{"compound": "N on O's site near the interface of amorphous HfO2 on amorphous InGaZn4O7", "system": "0.8 Å into the amorphous InGaZn4O7 from interface 2, at a site bonded to 1 Hf + 1 In + 2 Zn", "method": "r²SCAN", "remark": "one site in one model; the glass itself may hold the carrier; includes a wider rearrangement of the stack; not converged with the cell's size; the same calculation in HSE06 missed its lab check", "+5/+4 CTL referenced to the VBM of amorphous InGaZn4O7 [eV]": 0.49, "+4/-1 CTL referenced to the VBM of amorphous InGaZn4O7 [eV]": 1.17}
{"compound": "Cu interstitial near the amorphous Al2O3/amorphous InGaZn4O7 interface", "system": "host a-Al2O3, depth from interface 1: 1.8 Å, bonded neighbors: 4 O at q = +3, 4 O at q = +1", "method": "TASK", "remark": "one site in one model; not converged with the cell's size; the same calculation in HSE06 missed its lab check", "+2/+1 CTL referenced to the VBM of amorphous InGaZn4O7 [eV]": 1.41}